r²SCAN+rVV10 gives the reaction AsH3(g) → AsH2* + H* (dissociative adsorption; AsH2 goes to the Ga atom and H to the N atom) at two bonded surface atoms (bare Ga and bare N) on adsorbate-free GaAs(110) (1.35 nm² cell) an As–Ga distance for the bond formed in the reaction, in the product of 2.44 Å and a H–N distance for the bond formed in the reaction, in the product of 1.03 Å.